The (10-11) surface of WPd4 [R-3m] (4.8 Å film) was studied in WC, where its vacuum work function equals 4.82 eV.